Computed values

When Cu2SnAl3 (Fmm2) is calculated with r²SCAN+SOC, the E_form is -0.03 eV atom⁻¹.

When SnMgS3 (R-3) is calculated with rVV10, the E_form is -0.91 eV atom⁻¹.

We ran PET-OMat-S+D3(BJ) (machine-learned potential) on MgCs2H4 (I4/mmm) and found that its E_form is -0.31 eV atom⁻¹.

We ran DFT-r2SCAN on Ga2In2As3P (R3m) and found that its E_form is -0.24 eV atom⁻¹.

We ran DFT-PBEsol on HfP2 (hafnium diphosphide) (P6/mmm) and found that its E_form is -0.31 eV atom⁻¹.

We ran DFT (LDA) on ZrHfCN (Pmn2_1) (remark: doubtful: it includes the strain energy of another functional's geometry) and found that its E_form is -1.14 eV atom⁻¹.

When NiRu2Ti (P4/mmm) is calculated with r²SCAN+rVV10, the E_form is -0.31 eV atom⁻¹.

When HfH2SeS (C2/m) is calculated with r²SCAN+D3(BJ)-ATM, the E_form is -1.01 eV atom⁻¹.

When Sr2SeS2 (C2/m) is calculated with DFT-r2SCAN, the E_form is -1.85 eV atom⁻¹.

When Ga5PSb4 (Imm2) is calculated with PBEsol+D3(BJ) (remark: doubtful: it includes the strain energy of another functional's geometry), the E_form is -0.09 eV atom⁻¹.

We ran DFT-r2SCAN on Au2Ba5O8 (I4/mmm) and found that its E_form is -2.12 eV atom⁻¹.

When Al5P2As2Sb (I-4m2) is calculated with PET-OMat-S (machine-learned potential), the E_form is -0.44 eV atom⁻¹.

We ran DFT-PBEsol on Cs2TiCl6 (Fm-3m) and found that its E_form is -1.92 eV atom⁻¹. Experimentally, Cs2TiCl6 (Fm-3m) has a formation enthalpy of -1797 kJ/mol.

When TiCu2Ag2Se4 (I-42m) is calculated with DFT-HSE06, the E_form is -0.63 eV atom⁻¹.

When Au3CsS2 (P-3m1) is calculated with DFT-PBEsol, the E_form is -0.46 eV atom⁻¹.

When GaIn2N2As (P3m1) is calculated with DFT-r2SCAN, the E_form is -0.15 eV atom⁻¹.

When MgCN2 (magnesium cyanamide) (Pnma) is calculated with PET-OMat-S (machine-learned potential), the E_form is -0.68 eV atom⁻¹. In experiments on MgCN2 (R-3m), the formation enthalpy is -60.3 kcal/mol, or -0.654 eV/atom (298 K).

When Cu3In (I4/mmm) is calculated with DFT-r2SCAN, the E_form is 0.01 eV atom⁻¹.

We ran DFT-PBEsol on TaHfV2N4 (Pmm2) and found that its E_form is -1.32 eV atom⁻¹.

When TaCoSi (Cmcm) is calculated with mBEEF (remark: doubtful: it includes the strain energy of another functional's geometry), the E_form is -0.57 eV atom⁻¹.

When La3YO (Pm-3m) is calculated with DFT-HSE06, the E_form is -1.15 eV atom⁻¹.

When WHfGeSi3 (P4mm) is calculated with WC, the E_form is -0.32 eV atom⁻¹.

We ran DFT-r2SCAN on AlCuSrSi2 (I-4m2) and found that its E_form is -0.36 eV atom⁻¹.

When InCdSr (C2/m) is calculated with DFT-r2SCAN, the E_form is -0.51 eV atom⁻¹.

When Ru5TaSi4 (P4/mmm) is calculated with PET-OMat-S (machine-learned potential), the E_form is -0.58 eV atom⁻¹.

We ran rVV10 on TeP2O6F2 (P-3) and found that its E_form is -1.99 eV atom⁻¹.

We ran DFT-r2SCAN on ZnAgNiSr (R3m) and found that its E_form is -0.14 eV atom⁻¹.

When CaCu4In (F-43m) is calculated with DFT-PBEsol, the E_form is -0.18 eV atom⁻¹.

We ran r²SCAN+SOC on ZrLuYP3 (Cmcm) and found that its E_form is -1.73 eV atom⁻¹.

When Ru2Ta (Cmmm) is calculated with OFR2, the E_form is -0.23 eV atom⁻¹.

When MgCaAsO4F (C2/c) is calculated with r²SCAN+D3(BJ)-ATM (remark: doubtful: it includes the strain energy of another functional's geometry), the E_form is -2.77 eV atom⁻¹.

We ran RPA@r²SCAN on PbB2SiO6 (R-3) and found that its E_form is -2.45 eV atom⁻¹.